Computed values

rhombohedral SnB3 (space group R-3m) by DFT (PBEsol) → ΔEf 0.53 eV atom⁻¹
cubic CaCl2 (space group Fm-3m) by DFT (PBEsol) → ΔEf -2.44 eV atom⁻¹ [lab value: CaCl2 (CaCl2 type, Pnnm): formation enthalpy -796 kJ/mol]
trigonal MgZn2S3 (space group P3m1) by DFT-LDA → ΔEf -1.09 eV atom⁻¹
orthorhombic TiSe2 (space group Pbcn) by MACE-MPA-0 (machine-learned potential) → ΔEf -0.97 eV atom⁻¹
tetragonal TiSiO4 (space group I-4m2) by WC → ΔEf -3.05 eV atom⁻¹
hexagonal TiZrN2 (space group P-6m2) by PET-MAD-S 1.6 (machine-learned potential) → ΔEf -1.88 eV atom⁻¹
cubic ScZnSb (space group F-43m) by DFT (PBEsol) → ΔEf -0.21 eV atom⁻¹
tetragonal AgRu3 (space group I4/mmm) by PET-OMat-S (machine-learned potential) → ΔEf 0.55 eV atom⁻¹
tetragonal Li2GeN2 (space group I4/mmm) by PET-MAD-S 1.6 (machine-learned potential) → ΔEf -0.22 eV atom⁻¹
Cu2MoRu (space group P4/mmm) by DFT-LDA → ΔEf 0.28 eV atom⁻¹
cubic perovskite RbZnF3 (space group Pm-3m) by DFT (PBE) → ΔEf -2.56 eV atom⁻¹
TiWC (space group P3m1) by DFT-LDA (remark: doubtful: it includes the strain energy of another functional's geometry) → ΔEf -0.55 eV atom⁻¹